Simulation summary

Q: What does MACE-MPA-0 (machine-learned potential) give for the (1 0 0) surface of CoPtNi$_{2}$ in I$\bar{4}$m2 (thickness t = 5.4 Å)?
A: The specific surface energy is 2.20 J m-2.